formula	space group	system	functional	largest shift of a host atom [Å]
trigonal ordered HfSe0.75Te1.25	P3m1	neutral interstitial Se, simulation box of 36 atoms	PBE+D3(BJ)	1.181
Ga3PAsSb	P3m1	neutral Cu interstitial, 24-atom cell	PBEsol	0.414
rhombohedral ordered CdS0.8Se0.2	R3m	neutral interstitial S, simulation box of 30 atoms	r2SCAN	1.432
Si2GeSn	R3m	neutral Sn interstitial, 52-atom cell	PBE	1.566
ilmenite-type MnGeO3	-	neutral interstitial O, simulation box of 40 atoms	PBEsol	0.870
L-SbOF	-	neutral H interstitial, simulation box of 24 atoms	PBE+D3(BJ)	1.329
GaAl4As3Sb2	Cm	neutral Al interstitial, 30-atom cell	r2SCAN	0.258
erniggliite (Tl2As2SnS6)	-	neutral S vacancy, simulation box of 33 atoms	PBE	0.401
chalcopyrite CuInSe2	-	neutral interstitial Cu, simulation box of 32 atoms	PBE	0.235
tetragonal Ge5C	I-4m2	neutral H interstitial, simulation box of 30 atoms	PBEsol	0.564
Sb2BiBrI2	P21	neutral I interstitial, 36-atom cell	PBE+D3(BJ)	2.447
orthorhombic ordered WS0.5Se1.5	Pmn2_1	neutral interstitial S, simulation box of 24 atoms	PBE+D3(BJ)	1.610